Q: What does transition-state theory on HSE06-D3(BJ)//r²SCAN+rVV10 give for the reaction O-H* + WF6 → O-WF5* + HF (first ligand exchange) on α-quartz SiO2(0001) with 9.7 geminal silanols per nm² (1.44 nm² surface cell) (remark: r2SCAN+rVV10 missed its lab check on barriers; a lower path may exist)?
A: The log10 of the rate constant of crossing the barrier in s⁻¹ (from the adsorbed state, 300 °C) is 3.5 and the log10 of the rate constant of crossing the barrier in s⁻¹ (from the adsorbed state, 400 °C) is 4.6.

Task: estimate the transition-state theory on r²SCAN+rVV10 result for the reaction NH* → N* + H* (decomposition of an adsorbed fragment; the group's H moves to a surface Ge atom that is bonded to its site) bridging neighbouring atoms of two dimers in one row (Ge and Ge) on otherwise adsorbate-free Ge(001)-(2×1) (surface cell area 2.56 nm²) (remark: this method missed its lab check on barriers; the surface rearranged as it relaxed).
Answer: log10 of the rate constant of crossing the barrier in s⁻¹ (300 °C) -6.1, log10 of the rate constant of crossing the barrier in s⁻¹ (400 °C) -3.2 and log10 of the rate constant of crossing the barrier in s⁻¹ (500 °C) -1.1

Q: What does transition-state theory on rev-vdW-DF2//r²SCAN+rVV10 give for the etch step (*N)2(*NH)Si(OCH3) + HF(g) → (*N)2SiF(OCH3)···*NH2 (HF adding across the Si-N back bond (to *NH)) on β-Si3N4(0001) surface with 6.0 NH2 groups and 6.0 NH groups per nm² (1.50 nm² supercell) (remark: r2SCAN+rVV10 missed its lab check on barriers)?
A: The log10 of the rate constant of crossing the barrier in s⁻¹ (from the adsorbed state, 25 °C) is -12.5, the log10 of the rate constant of crossing the barrier in s⁻¹ (from the adsorbed state, 250 °C) is -1.8 and the log10 of the rate constant of crossing the barrier in s⁻¹ (from the adsorbed state, 600 °C) is 3.9.

Q: What does transition-state theory on HSE06-D3(BJ)//r²SCAN+rVV10 with a CCSD(T) cluster correction give for the etch step (*Si)SiF3 + Br(g) → *Si• + SiBrF3(g) (Br• breaking the last Si-Si back bond; once the site has reacted with 2 F2) on (110) surface of silicon with one F atop every top-layer Si atom (surface unit cell of 1.25 nm²) (remark: this method missed its lab check on barriers; a lower path may exist; semilocal DFT tends to lower or remove radicals' barriers)?
A: The log10 of the rate constant of crossing the barrier in s⁻¹ (from the adsorbed state, 25 °C) is -1.2 and the log10 of the rate constant of crossing the barrier in s⁻¹ (from the adsorbed state, 250 °C) is 4.6.

Q: What does transition-state theory on HSE06-D3(BJ)//r²SCAN+rVV10 give for the ligand transfer O* + TiF4 → O-TiF3* + F*, which hands F to a top Al atom (originally bonded to 3 O) on clean (0001) facet of α-Al2O3 (surface unit cell of 1.37 nm²) (remark: not checked against measurements; a higher saddle may lie on the way)?
A: The log10 of the rate constant of crossing the barrier in s⁻¹ (from the adsorbed state, 150 °C) is 11.8, the log10 of the rate constant of crossing the barrier in s⁻¹ (from the adsorbed state, 250 °C) is 12.0 and the log10 of the rate constant of crossing the barrier in s⁻¹ (from the adsorbed state, 350 °C) is 12.2.

Task: estimate the transition-state theory on rev-vdW-DF2//r²SCAN+rVV10 result for the reaction O-H* + In(EtCp) → O-In* + EtCpH (first ligand exchange) on hydroxylated bixbyite In2O3(111) with 3.4×10¹⁴ cm⁻² bridging OH groups (surface cell area 1.78 nm²) (remark: r2SCAN+rVV10 missed its lab check on barriers; a higher saddle may lie on the way; the products lie above the transition state).
Answer: log10 of the rate constant of crossing the barrier in s⁻¹ (from the adsorbed state, 100 °C) -6.2, log10 of the rate constant of crossing the barrier in s⁻¹ (from the adsorbed state, 200 °C) -2.1, log10 of the rate constant of crossing the barrier in s⁻¹ (from the adsorbed state, 300 °C) 0.5 and log10 of the rate constant of crossing the barrier in s⁻¹ (from the adsorbed state, 400 °C) 2.4

Task: estimate the transition-state theory on HSE06-D3(BJ)//r²SCAN+rVV10 result for the reaction N-H* + AlH3(NMe3) → N-AlH2(NMe3)* + H2 (first ligand exchange) on AlN(10-10), with one NH2 on each top Al and one H on each top N (0.93 nm² cell) (remark: r2SCAN+rVV10 missed its lab check on barriers; a higher saddle may lie on the way; a lower path may exist).
Answer: log10 of the rate constant of crossing the barrier in s⁻¹ (from the adsorbed state, 100 °C) -0.7, log10 of the rate constant of crossing the barrier in s⁻¹ (from the adsorbed state, 200 °C) 2.1, log10 of the rate constant of crossing the barrier in s⁻¹ (from the adsorbed state, 300 °C) 4.0 and log10 of the rate constant of crossing the barrier in s⁻¹ (from the adsorbed state, 400 °C) 5.3